Simulation summary

Within DFT (PBEsol), Br$_{2}$CuFV (space group No. 10) is found to have a ΔH$_{f}$ of -0.92 eV/atom.
Within PBE+D3(BJ), Cd$_{2}$HgZn$_{3}$S$_{6}$ (cadmium mercury zinc sulfide) (space group No. 156) (remark: doubtful: it includes the strain energy of another functional's geometry) is found to have a ΔH$_{f}$ of -0.70 eV/atom.
the Fe-Co-Pt-Mn compound Fe$_{3}$CoPt$_{4}$Mn$_{4}$ (space group No. 25) was studied in PET-OMat-S (machine-learned potential), where its ΔH$_{f}$ equals -0.12 eV/atom.
Within SevenNet-0 (machine-learned potential), MgCuZn$_{2}$O$_{4}$ (magnesium copper zinc oxide) (space group No. 111) is found to have a ΔH$_{f}$ of -1.46 eV/atom.